DFT results

crystal, space group, system, method, remark, result
ZnGaAl, R-3m, "(0001) surface, 20.6 Å film", DFT (PBEsol), -, density of states within about 0.2 eV of the Fermi energy 0.315 states/eV per atom
indium telluride (In4Te3), R-3m, -, DFT (PBEsol), -, density of states within about 0.2 eV of the Fermi energy 0.481 states/eV per atom
osmium cobalt antimonide (OsCoSb4), P2/m, "(1 1 0) surface, 5.6 Å film", DFT-LDA, -, density of states within about 0.2 eV of the Fermi energy 0.367 states/eV per atom
CoNi2Si6, Immm, "(100) surface, 5.7 Å film", r2SCAN meta-GGA, doubtful, density of states within about 0.2 eV of the Fermi energy 0.494 states/eV per atom
LaIrSi3, I4mm, "(100) surface, 6.4 Å film", DFT (PBE), -, density of states within about 0.2 eV of the Fermi energy 0.389 states/eV per atom
Mg2Hg, Pnma, "(100) surface, 12.2 Å film", r2SCAN meta-GGA, -, density of states within about 0.2 eV of the Fermi energy 0.304 states/eV per atom
1T-TiSe2, P-3m1, "isolated sheet, 2 layers", vdW-DF, -, density of states within about 0.2 eV of the Fermi energy 0.254 states/eV per atom
manganese aluminum antimonide (Mn2AlSb), P2_1, "(0 0 1) surface, 14.8 Å film", r2SCAN meta-GGA, -, density of states within about 0.2 eV of the Fermi energy 0.561 states/eV per atom; near-EF spin polarization -33.66 %; largest single-site spin moment (m_max) 3.735 μB
(0 0 1) B1 InN surface, -, 11.8 Å film, DFT-LDA, doubtful, density of states within about 0.2 eV of the Fermi energy 0.111 states/eV per atom
Ca2AgGe, Amm2, "(010) surface, 3.9 Å film", DFT (PBEsol), -, density of states within about 0.2 eV of the Fermi energy 0.633 states/eV per atom
PdAu, P-6m2, "(11-20) surface, 7.0 Å film", DFT (PBE), -, density of states within about 0.2 eV of the Fermi energy 0.890 states/eV per atom
manganese antimonide (MnSb4), C2/m, "(1 1 0) surface, 11.8 Å film", RPBE, -, density of states within about 0.2 eV of the Fermi energy 0.506 states/eV per atom; near-EF spin polarization 3.61 %; largest single-site spin moment (m_max) 3.450 μB
(11-20) Ti2PBr surface, P-6m2, 10.0 Å film, DFT (PBE), -, density of states within about 0.2 eV of the Fermi energy 0.946 states/eV per atom
(0 1 0) intermetallic Ag2CuAl2 surface, Immm, 3.9 Å film, r2SCAN meta-GGA, -, density of states within about 0.2 eV of the Fermi energy 0.508 states/eV per atom
titanium chromium antimonide (TiCrSb2), -, "(10-10) slab, about 14 Å thick, with P for the outermost Sb", DFT-LDA, -, density of states within about 0.2 eV of the Fermi energy 0.695 states/eV per atom; near-EF spin polarization 19.60 %; largest single-site spin moment (m_max) 2.512 μB
(1 1 0) ordered CuHg0.5Zn0.5 surface, Pmmm, 6.4 Å film, PW91, -, density of states within about 0.2 eV of the Fermi energy 0.261 states/eV per atom